DFT results

| Crystal | System | Theory | Remark | Mean distance from B to 2 O neighbours (for the defect's B) [Å] | Net spin moment [μB] |
|---|---|---|---|---|---|
| alpha-quartz silicon(IV) oxide | interstitial boron atom (B_i), charge +1, C1 symmetry | r2SCAN | the structure may be metastable in r2SCAN | 1.308 | 0 |